{"compound": "Ag(100) slab, initially bare, with O surface coverage of 9.0 atoms per square nanometre", "system": "in-plane supercell area: 1.33 nm2", "method": "r²SCAN+rVV10", "remark": "a rebuilt layer, which a real surface needn't reach; from a provisional projection", "baseline mean ICOHP per surviving Ag–Ag back bond, prior to modification, surface Ag that goes on to bond 2 added O [eV]": -0.65, "post-modification mean ICOHP of surviving Ag-Ag back bonds at surface Ag bonded to 2 added O [eV]": -0.47}